CsK<sub>2</sub>ScP<sub>2</sub>O<sub>8</sub> in #164; r²SCAN+rVV10; energy separation to the next conduction band at the CBM 0.31 eV; minimum VB1–VB2 splitting over states near the VBM 0.00 eV; effective hole mass m<sub>h</sub>* along the direction of smallest mass 2.73 m_e; hole effective mass in the heaviest direction 4.79 m_e; depth of the highest opposite-spin valence state below the valence band maximum 0.00 eV; separation ΔE between the top valence band and the next lower band at the hole band edge 0.00 eV
VZrO<sub>4</sub> in #13; r²SCAN+rVV10; energy separation to the next conduction band at the CBM 0.54 eV; minimum VB1–VB2 splitting over states near the VBM 0.09 eV; effective hole mass m<sub>h</sub>* along the direction of smallest mass 1.42 m_e; hole effective mass in the heaviest direction 3.59 m_e; depth of the highest opposite-spin valence state below the valence band maximum 2.31 eV; separation ΔE between the top valence band and the next lower band at the hole band edge 0.49 eV
HoVO3 in Pnma; r²SCAN+rVV10; energy separation to the next conduction band at the CBM 0.02 eV; minimum VB1–VB2 splitting over states near the VBM 0.00 eV; effective hole mass m<sub>h</sub>* along the direction of smallest mass 4.83 m_e; hole effective mass in the heaviest direction 18.27 m_e; separation ΔE between the top valence band and the next lower band at the hole band edge 0.07 eV
ε-diindium trisulfide; r²SCAN+rVV10; energy separation to the next conduction band at the CBM 1.65 eV; minimum VB1–VB2 splitting over states near the VBM 0.08 eV; effective hole mass m<sub>h</sub>* along the direction of smallest mass 0.94 m_e; hole effective mass in the heaviest direction 1.06 m_e; depth of the highest opposite-spin valence state below the valence band maximum 0.00 eV; separation ΔE between the top valence band and the next lower band at the hole band edge 0.26 eV
Ba2CdGe2O7 in P-421m; r²SCAN+rVV10; energy separation to the next conduction band at the CBM 2.30 eV; minimum VB1–VB2 splitting over states near the VBM 0.00 eV; effective hole mass m<sub>h</sub>* along the direction of smallest mass 2.79 m_e; hole effective mass in the heaviest direction 5.85 m_e; depth of the highest opposite-spin valence state below the valence band maximum 0.00 eV; separation ΔE between the top valence band and the next lower band at the hole band edge 0.20 eV
TaIrO<sub>4</sub> in #109; r²SCAN+rVV10; energy separation to the next conduction band at the CBM 0.44 eV; minimum VB1–VB2 splitting over states near the VBM 0.66 eV; effective hole mass m<sub>h</sub>* along the direction of smallest mass 1.14 m_e; hole effective mass in the heaviest direction 1.39 m_e; depth of the highest opposite-spin valence state below the valence band maximum 0.00 eV; separation ΔE between the top valence band and the next lower band at the hole band edge 1.02 eV
Al<sub>2</sub>SbAs in #122; r²SCAN+rVV10; energy separation to the next conduction band at the CBM 0.53 eV; minimum VB1–VB2 splitting over states near the VBM 0.00 eV; effective hole mass m<sub>h</sub>* along the direction of smallest mass 0.46 m_e; hole effective mass in the heaviest direction 0.50 m_e; depth of the highest opposite-spin valence state below the valence band maximum 0.00 eV; separation ΔE between the top valence band and the next lower band at the hole band edge 0.06 eV
Ca2GdRuO6 in C2/m; r²SCAN+rVV10; energy separation to the next conduction band at the CBM 0.41 eV; minimum VB1–VB2 splitting over states near the VBM 0.04 eV; effective hole mass m<sub>h</sub>* along the direction of smallest mass 2.75 m_e; hole effective mass in the heaviest direction 5.25 m_e; depth of the highest opposite-spin valence state below the valence band maximum 0.00 eV; separation ΔE between the top valence band and the next lower band at the hole band edge 0.18 eV
CuLuSrS<sub>3</sub> in #63; DFT (r2SCAN); energy separation to the next conduction band at the CBM 0.81 eV; minimum VB1–VB2 splitting over states near the VBM 0.00 eV; effective hole mass m<sub>h</sub>* along the direction of smallest mass 0.54 m_e; hole effective mass in the heaviest direction 2.40 m_e; depth of the highest opposite-spin valence state below the valence band maximum 0.00 eV; separation ΔE between the top valence band and the next lower band at the hole band edge 0.06 eV
CaYAlO<sub>4</sub> (calcium yttrium aluminate) in #107; r²SCAN+rVV10; energy separation to the next conduction band at the CBM 1.65 eV; minimum VB1–VB2 splitting over states near the VBM 0.12 eV; effective hole mass m<sub>h</sub>* along the direction of smallest mass 0.80 m_e; depth of the highest opposite-spin valence state below the valence band maximum 0.00 eV; separation ΔE between the top valence band and the next lower band at the hole band edge 0.20 eV
SrZnO<sub>2</sub> (strontium zincate) in #62; DFT (r2SCAN); energy separation to the next conduction band at the CBM 1.69 eV; minimum VB1–VB2 splitting over states near the VBM 0.00 eV; effective hole mass m<sub>h</sub>* along the direction of smallest mass 0.85 m_e; hole effective mass in the heaviest direction 38.24 m_e; depth of the highest opposite-spin valence state below the valence band maximum 0.00 eV; separation ΔE between the top valence band and the next lower band at the hole band edge 0.00 eV
CaLaMgTaO6 in P21; r²SCAN+rVV10; energy separation to the next conduction band at the CBM 0.19 eV; minimum VB1–VB2 splitting over states near the VBM 0.00 eV; effective hole mass m<sub>h</sub>* along the direction of smallest mass 4.74 m_e; hole effective mass in the heaviest direction 16.46 m_e; depth of the highest opposite-spin valence state below the valence band maximum 0.00 eV; separation ΔE between the top valence band and the next lower band at the hole band edge 0.17 eV